crystal; space group; system; theory; isotropic ¹³C hyperfine coupling constant [MHz]; ¹³C anisotropic hyperfine parameter b (A∥ = a + 2b) [MHz]; N↑ − N↓ in the atom's Voronoi cell [electrons]
cubic diamond (carbon); -; substitutional Ag (Ag(C)), charge -2, spin 1/2, about Cs symmetry, nucleus: C with 4 C at 1.52 to 1.55 Å, 2.32 Å from the atom with the most spin, mean of 2 alike; PBEsol on HSE06 geometries; 32.2; 3.02; 0.027
4H-SiC; P63mc; Cl on C's site next to Ga on Si's site, 4H polytype, charge +1, spin 1/2, on the hexagonal site of C and the hexagonal site of Si, about Cs symmetry, nucleus: C with 4 Si at 1.88 to 1.90 Å, 4.39 Å from the atom with the most spin; DD-PBE0 on HSE06 geometries; 19.1; 1.73; 0.016